Calculated properties

[r2SCAN+rVV10] PbLa2Se4 (100) (#122): surface energy = 0.62 J/m²
[r²SCAN] La2Ni2Ag (Cmmm), (010) surface, no spin: surface energy = 0.82 J/m²
[r²SCAN] Cr3Si-type Nb3Al (221): surface energy = 2.22 J/m²
[r²SCAN] MgIrO4 (P2/c), (010) surface: surface energy = 0.92 J/m²
[r2SCAN+rVV10] SnS2 (210) (#227): surface energy = 0.53 J/m²
[r²SCAN] As2S5 (111) (#43) (remark: may be polar): surface energy = 0.20 J/m²
[r²SCAN] antiperovskite La3AlN (211) (#221): surface energy = 1.02 J/m²
[r²SCAN] Hf2Cr2C3 (001) (#12): surface energy = 1.90 J/m²